DFT results

polar Pca2₁ Hf0.75Zr0.25O2 containing Ba on 3.12% of cation sites together with compensating O-site vacancies on 1.56% of O sites, fully relaxed, one Hf23Zr8BaO63 special quasirandom structure (SQS), single-domain, x_1 along the long axis and x_3 along P, with P referenced to fluorite by r2SCAN+rVV10 (remark: not checked against measurements) -> d33 -2.4 pm/V, d31 -2.3 pm/V, d32 -3.0 pm/V, d15 -2.8 pm/V, d24 6.2 pm/V, film piezoelectric modulus d33,f under substrate clamping, along c -4.04 pm/V
wurtzite Al0.75Sc0.25N with Y on 12.5% of the cation sites, stress-free, one quasi-random Al30Sc12Y6N48 cell, single domain by r2SCAN (remark: the same calculation in r2SCAN+rVV10 missed its lab check) -> d33 22.5 pm/V, d31 -8.5 pm/V, d15 -2.8 pm/V, film piezoelectric modulus d33,f under substrate clamping, along c 12.11 pm/V
wurtzite Al0.67Sc0.33N with As on 2.08% of the anion sites, stress-free, one quasi-random Al32Sc16N47As cell, single domain by LDA (remark: the same calculation in r2SCAN+rVV10 missed its lab check) -> d33 26.0 pm/V, d31 -9.2 pm/V, d15 -2.8 pm/V, film piezoelectric modulus d33,f under substrate clamping, along c 13.52 pm/V
wurtzite AlN with 8.33% Mg and 4.17% Ta on the cation sublattice, fully relaxed, single Al42Mg4Ta2N48 SQS, single domain by PBEsol (remark: the same calculation in r2SCAN+rVV10 missed its lab check) -> d33 8.4 pm/V, d31 -3.3 pm/V, d15 -3.1 pm/V, film piezoelectric modulus d33,f under substrate clamping, along c 5.96 pm/V
wurtzite-type Al0.75Sc0.25N with boron substituted on 8.33% of the cation sites, fully relaxed, single Al32Sc12B4N48 SQS, single domain by r2SCAN (remark: the same calculation in r2SCAN+rVV10 missed its lab check) -> d33 13.6 pm/V, d31 -5.1 pm/V, d15 -2.4 pm/V, film piezoelectric modulus d33,f under substrate clamping, along c 8.68 pm/V
wurtzite AlN with 4.17% Li and 4.17% V on the cation sublattice, fully relaxed, single Al44Li2V2N48 SQS, single domain by r2SCAN+rVV10 (remark: this method missed its lab check) -> d33 6.3 pm/V, d31 -2.4 pm/V, d15 -2.3 pm/V, film piezoelectric modulus d33,f under substrate clamping, along c 4.76 pm/V
wurtzite ZnO with Mg on 8.33% of the cation sites, stress-free, one quasi-random Zn44Mg4O48 cell, single domain by PBEsol (remark: the same calculation in r2SCAN+rVV10 missed its lab check) -> d33 12.3 pm/V, d31 -6.1 pm/V, d15 -13.2 pm/V, film piezoelectric modulus d33,f under substrate clamping, along c 6.04 pm/V
Ge-doped polar orthorhombic (Pca2_1) ZrO2 with Ge on 6.25% of the cation sites and uncompensated vacancies on 1.56% of the O sites, fully relaxed, one Zr30Ge2O63 special quasirandom structure (SQS), single-domain, x_1 along the long axis and x_3 along P, with P referenced to fluorite by LDA (remark: not checked against measurements) -> d33 -3.9 pm/V, d31 -0.7 pm/V, d32 -3.1 pm/V, d15 -7.0 pm/V, d24 12.8 pm/V, film piezoelectric modulus d33,f under substrate clamping, along c -5.25 pm/V
polar Pca2₁ HfO2 containing Al on 12.5% of cation sites together with compensating O-site vacancies on 3.12% of O sites, fully relaxed, one Hf28Al4O62 special quasirandom structure (SQS), single-domain, x_1 along the long axis and x_3 along P, with P referenced to fluorite by LDA (remark: not checked against measurements; a more distorted form of the stress-free polar phase is lower; uncertain, as one strain is very soft) -> d33 -4.5 pm/V, d31 -3.7 pm/V, d32 -1.6 pm/V, d15 -1.5 pm/V, d24 6.6 pm/V
wurtzite AlN with 12.5% Be and 12.5% Hf on the cation sublattice, fully relaxed, single Al36Be6Hf6N48 SQS, single domain by LDA (remark: the same calculation in r2SCAN+rVV10 missed its lab check) -> d33 15.2 pm/V, d31 -5.8 pm/V, d15 -2.4 pm/V, film piezoelectric modulus d33,f under substrate clamping, along c 9.60 pm/V
polar orthorhombic (Pca21) Hf0.5Zr0.5O2 with Ga on 9.38% of the cation sites and V on 9.38% of the cation sites, fully relaxed, one Hf13Zr13Ga3V3O64 special quasirandom structure (SQS), single-domain, x_1 along the long axis and x_3 along P, with P referenced to fluorite by PBEsol (remark: not checked against measurements) -> d33 -0.5 pm/V, d31 -11.4 pm/V, d32 -2.0 pm/V, d15 -14.2 pm/V, d24 8.5 pm/V, film piezoelectric modulus d33,f under substrate clamping, along c -3.72 pm/V
wurtzite AlN with Ca on 8.33% of the cation sites and Ti on 8.33% of the cation sites, stress-free, one quasi-random Al40Ca4Ti4N48 cell, single domain by r2SCAN+rVV10 (remark: this method missed its lab check) -> d33 8.1 pm/V, d31 -3.1 pm/V, d15 -3.1 pm/V, film piezoelectric modulus d33,f under substrate clamping, along c 5.62 pm/V